Calculated properties

Calculations on Ca5PdIn4 in P4/mmm with r²SCAN yield a real part of the dielectric function at 633 nm of -11 and an imaginary part of the relative permittivity at 633 nm of 9.6.
Calculations on Sc10Sb3Te3 in P-62m with r²SCAN yield an average atomic basin volume of scandium from Bader analysis of 14.4 Å³, an average atomic basin volume of antimony from Bader analysis of 37.6 Å³ and an average atomic basin volume of tellurium from Bader analysis of 36.0 Å³.
With r2SCAN+rVV10, we obtain for trigonal Sb2Br9 in P-3m1 a reflectance at a wavelength of 450 nm of 10 %, a reflectance at a wavelength of 550 nm of 7 %, a reflectance at a wavelength of 633 nm of 12 % and a reflectance at a wavelength of 650 nm of 12 %.
Calculations on cubic Ni8IrS8 in Fm-3m with r²SCAN yield an imaginary part of the dielectric constant due to interband transitions at 3 eV of 9.6 and an imaginary part of the dielectric constant due to interband transitions at 5 eV of 4.6.
Calculations on orthorhombic Hf3Cu6Ga5 in Immm with r²SCAN yield an imaginary part of the dielectric constant due to interband transitions at 3 eV of 12 and an imaginary part of the dielectric constant due to interband transitions at 5 eV of 11.
With HSE06, we obtain for triclinic C4H10DyN3O12 in P-1 (remark: 4f levels left out) a calculated E_g (direct) of 5.19 eV.
With r²SCAN, we obtain for tetragonal V2Pd9Sn in P4/mmm a volume of 15.1 Å³/atom.
Calculations on KLiPtBr6 in P312 with r2SCAN+rVV10 shifted to the HSE06 gap yield a photon energy at which the direct absorption coefficient reaches 1 μm⁻¹ of 2.83 eV, a calculated energy difference ΔE (absorption onset minus band gap) of 0.14 eV, a photon energy at which the direct absorption coefficient reaches 10 μm⁻¹ of 2.95 eV, a direct optical absorption coefficient α at λ = 589 nm of 0.00 per μm and an ideal solar cell efficiency for a 0.5 μm thick absorber with direct absorption only of 6.5 %.